1. RhPt in R3̄m: PBEsol (remark: without LO-TO splitting) ω_max(Γ) 244 1/cm
2. AlInAsBi in Pmm2: HSE06 (remark: without LO-TO splitting) ω_max(Γ) 318 1/cm
3. LuCoIrGe₂ in I4̄m2, +0.75% isotropic strain within the (001) plane: PET-OMat-S (machine-learned potential) (remark: without LO-TO splitting) ω_max(Γ) 293 1/cm
4. BaMgAl₃ in I4̄m2: HSE06 (remark: without LO-TO splitting) ω_max(Γ) 316 1/cm